DFT results

compound	system	method	remark	O 1s binding energy shift in the initial-state approximation, relative to the O mean in the pristine film [eV]	initial-state O 1s core-level binding energy shift relative to the same atom in the defect-free structure [eV]
a-InGaZnO4 model prepared by cooling at 270 K/ps	O atom (bonded to 2 In, 1 Ga and 1 Zn; 3.53 Å from the defect) at an O vacancy holding one H (charge -1; as H on metal; the missing O was bonded to 1 In and 3 Zn; nearest metals In at 1.6 Å, In at 1.8 Å, Zn at 2.0 Å, Zn at 3.6 Å and In at 3.9 Å)	DFT-r2SCAN	not checked against measurements; a learned potential made the glass; metals trap two of the electrons, and in HSE06 such forms are almost never as stable as charge +1; includes a lasting rearrangement of the glass; without the cell's charged background, about 0.2 eV higher per unit of positive charge; with the core hole its sign may differ	0.42	-0.13